{"compound": "As4Se2S3", "space_group": "C2/c, #15", "method": "r2SCAN+rVV10", "volume [Å³/atom]": 25.6}
{"compound": "Rh2CeSi", "space_group": "Cmcm, #63", "method": "DFT (r2SCAN)", "remark": "metallic, and in good metals electrons carry most of the heat", "bulk over shear modulus": 2.69, "longitudinal sound speed [km/s]": 4.88, "transverse sound speed [km/s]": 2.43, "mean sound speed [km/s]": 2.73, "Debye temperature [K]": 308, "minimum lattice thermal conductivity [W/(m K)]": 0.78}
{"compound": "Fe(BC4N4)2·2H2O", "space_group": "I-42d, #122", "method": "r2SCAN+rVV10", "mean electron effective mass [m_e]": 36.00}
{"compound": "Pd9CrMg2", "space_group": "P4/mmm, #123", "method": "r2SCAN with spin–orbit coupling", "magnetic anisotropy constant [MJ/m³]": -0.098, "magnetic anisotropy energy [meV per magnetic atom]": -0.11}
{"compound": "Ti2Ta5Nb5", "space_group": "C2/m", "method": "DFT (r2SCAN)", "volume [Å³/atom]": 17.9}
{"compound": "Ba2Ti2O5", "space_group": "Pmmm", "method": "r2SCAN+U", "nearest neighbours (Ti–O) [Å]": 1.97, "nearest neighbours (Ba–O) [Å]": 2.79}
{"compound": "RuUH5", "space_group": "Immm, #71", "method": "DFT (r2SCAN)", "mean Bader charge (U) [e]": 1.98, "mean Bader charge (Ru) [e]": 0.07, "mean Bader charge (H) [e]": -0.41}
{"compound": "ordered Rb0.5Li0.5LuO2", "space_group": "Cmcm, #63", "method": "DFT (r2SCAN)", "mean electron effective mass [m_e]": 0.70}
{"compound": "Ta5Al3B", "space_group": "P63/mcm", "method": "DFT (r2SCAN)", "resistivity times mean free path along worst axis [×10⁻¹⁶ Ω m²]": 35.1}
{"compound": "Cr8NiCu3S16", "space_group": "R3m, #160", "method": "DFT (r2SCAN)", "electrons per atom (filled shells, S 3p)": 4.7, "band centre from the Fermi level (filled shells, S 3p) [eV]": -3.39}
{"compound": "ZnCu6Si", "space_group": "P-6m2, #187", "method": "DFT (r2SCAN)", "resistivity times mean free path along worst axis [×10⁻¹⁶ Ω m²]": 11.1}
{"compound": "Ti2MnCoPt2Al2", "space_group": "P-4m2", "method": "DFT (r2SCAN)", "net magnetic moment [μB/atom]": 0.00}
{"compound": "ZrIn2I6", "space_group": "R-3, #148", "method": "hybrid DFT (HSE06)", "theoretical least direct gap [eV]": 2.05, "theoretical band gap with spin-orbit coupling [eV]": 1.90, "theoretical least direct gap with spin-orbit coupling [eV]": 1.99}
{"compound": "C9H11Cl3N6Pt", "space_group": "P21/m, #11", "method": "r2SCAN+rVV10", "nearest neighbours (N–H) [Å]": 1.04, "nearest neighbours (C–H) [Å]": 1.08, "nearest neighbours (C–N) [Å]": 1.34, "nearest neighbours (Pt–N) [Å]": 2.02, "nearest neighbours (Pt–Cl) [Å]": 2.31}
{"compound": "Pd3Te4", "space_group": "R-3m, #166", "method": "r2SCAN+rVV10", "width of hyperbolic range [eV]": 0.00, "mean interband ε2 from 800 to 2500 nm": 57}
{"compound": "Ta6PtSb", "space_group": "Pm-3", "method": "DFT (r2SCAN)", "field gradient Vzz (Ta) [×10²¹ V/m²]": 14.4, "field gradient's asymmetry (Ta)": 0.65, "quadrupole coupling size (Ta) [MHz]": 1107, "highest NQR line (Ta) [MHz]": 227, "field gradient Vzz (Pt) [×10²¹ V/m²]": 0.00, "field gradient Vzz (Sb) [×10²¹ V/m²]": 0.00}
{"compound": "K2ZnP4O12", "space_group": "Cc", "method": "DFT (r2SCAN)", "electron density of states mass [m_e]": 0.53, "effective density of conduction states at 300 K [per cm³]": 9.6e+18, "distance to the next conduction band [eV]": 1.82, "hole mass [m_e]": 5.9, "hole density of states mass [m_e]": 6.6, "effective density of valence states at 300 K [per cm³]": 4.3e+20}
{"compound": "Bi5MnFe4O15", "space_group": "P1", "method": "r2SCAN+U shifted to the HSE06 gap", "refractive index at long wavelengths": 2.42, "electronic permittivity": 5.83, "refractive index at 589 nm": 2.53, "birefringence at long wavelengths": 0.090, "birefringence at 589 nm": 0.110, "onset of direct absorption at 1 per μm [eV]": 3.27}
{"compound": "FeMgNa2F7 weberite", "method": "hybrid DFT (HSE06)", "theoretical band gap [eV]": 5.38}
{"compound": "Ag2RbFrF5", "space_group": "P4/mmm, #123", "method": "DFT (r2SCAN)", "site moments (Ag) [μB]": 0.07}
{"compound": "C12H13N3", "space_group": "P-1, #2", "method": "r2SCAN+rVV10 shifted to the HSE06 gap", "refractive index at long wavelengths": 1.84, "electronic permittivity": 3.37, "refractive index at 589 nm": 1.93, "birefringence at long wavelengths": 0.520, "birefringence at 589 nm": 0.687, "onset of direct absorption at 1 per μm [eV]": 3.46}
{"compound": "PdLaGe2", "space_group": "Cmcm, #63", "method": "DFT (r2SCAN)", "formation energy [eV/atom]": -0.89}
{"compound": "η-carbide Fe6W6C", "method": "DFT (r2SCAN)", "plasma frequency [eV]": 2.21, "rms Fermi velocity [×10⁵ m/s]": 2.03, "resistivity times mean free path [×10⁻¹⁶ Ω m²]": 22.7, "spin polarisation of current [%]": 6}
{"compound": "ZrCr2SbO8", "space_group": "Cmmm, #65", "method": "DFT (r2SCAN)", "mean spins with what they induce (Cr) [μB]": 2.5}